{"formula": "β-Ta", "sg": "P4_2/mnm", "case": "-0.5% equibiaxial strain in (001)", "xc": "SevenNet-0 (machine-learned potential)", "energy relative to the unstrained cell [meV/atom]": 0.551, "mean in-plane stress, positive in tension [GPa]": -0.955}
{"formula": "Al2NP", "sg": "P-4m2", "case": "(110) in-plane biaxial strain of +2.4%, no out-of-plane cell relaxation", "xc": "PBEsol", "energy relative to the unstrained cell [meV/atom]": 13.65, "mean in-plane stress, positive in tension [GPa]": 6.083}
{"formula": "KLuS2", "sg": "R-3m", "case": "-1.5% equibiaxial strain in (10-10)", "xc": "PBEsol", "energy relative to the unstrained cell [meV/atom]": 3.532, "mean in-plane stress, positive in tension [GPa]": -1.611}
{"formula": "SiC", "sg": "P6_3mc", "case": "(0001) in-plane biaxial strain of +1%, no out-of-plane cell relaxation", "xc": "Tersoff (force field)", "energy relative to the unstrained cell [meV/atom]": 3.842, "mean in-plane stress, positive in tension [GPa]": 5.820}